{"formula": "Au3SnP7", "sg": "P21/m", "xc": "DFT-r2SCAN", "cell volume per atom [Å3/atom]": 19.4}